{"compound": "dipalladium silicide", "space_group": "P-62m", "system": "chlorine interstitial migration, on the way Cl takes a site of Pd and pushes that atom out", "method": "RPBE on rescaled r2SCAN geometries", "remark": "not checked against measurements; the whole cell distorts at a saddle, so it may depend much on the cell's size; the small cell strains the saddle, raising its energy; one hop wasn't confirmed by a DFT saddle, so a barrier may be higher; a lower path may have been missed", "migration barrier for diffusion in three dimensions (without zero-point energy) [eV]": 1.99, "migration barrier for diffusion in three dimensions (with zero-point energy from r2SCAN) [eV]": 1.98}
{"compound": "molybdenum mononitride", "space_group": "Pnma", "system": "oxygen interstitial migration, at rest O takes a site of N and pushes that atom out", "method": "r2SCAN+rVV10 on rescaled r2SCAN geometries", "remark": "not checked against measurements; the lowest interstitial has a host atom off its site, which may take a high barrier to reach; in the undisturbed crystal it would dissolve less, bind to vacancies much more strongly and perhaps move faster; the small cell strains the saddle, raising its energy; one hop wasn't confirmed by a DFT saddle, so a barrier may be higher; a lower path may have been missed; reaching this path from the most stable site may cost more", "migration barrier for diffusion in three dimensions (without zero-point energy) [eV]": 3.17, "migration barrier for diffusion in three dimensions (with zero-point energy from r2SCAN) [eV]": 3.20}